Simulation summary

Si(100)-(2×1), with one NH2 and one H on each dimer, and every NH2 on the same side of the row, band of the Si-H stretch of SiH bonded to three Si (one mode per cell) at the reacting site after the step N-H* + Hf(NEtMe)4 → N-Hf(NEtMe)3* + HNEtMe, 1.2 nm² cell; DFT-PBEsol (remark: the product may have lower forms); harmonic normal-mode frequency 2088 cm-1
W(NtBu)2(NMe2)2 adsorbed on a free monolayer of WSe2, molecularly adsorbed at 0.66 per nm²; r2SCAN+rVV10; d_min(H_ads···Se_surf), nonbonded 2.93 angstrom
bare TiN(100), C atom (in C3H8N; bonded to 2 H, N and C) of the adsorbed product of the step Zr(NEtMe)4 → Zr(NEtMe)3* + NEtMe*, coverage 0.86 per nm²; r2SCAN on r2SCAN+rVV10 geometries (remark: the product may have lower forms; the hole is probably overscreened in this small cell); Bader charge on C in the core-hole state, including the charge of the hole -0.70 e; extra electrons in the adsorbate's Bader volumes with the core hole relative to the ground state (overestimate of charge transfer) 0.61
amorphous 1:3:6 indium-gallium-zinc oxide, O atom (bonded to 1 Ga and 2 Zn; to 1 In, 1 Ga and 1 Zn without the defect; 3.77 Å from the defect) at an O vacancy (charge +2; the missing O was bonded to 2 Ga and 2 Zn; nearest metals Zn at 2.1 Å, Ga at 2.5 Å, Zn at 2.5 Å, Ga at 3.3 Å and Ga at 3.3 Å); LAK on r2SCAN geometries (remark: such values missed their lab check; a learned potential made the glass; includes a lasting rearrangement of the glass); ¹⁷O QCC (C_Q) 4.18 MHz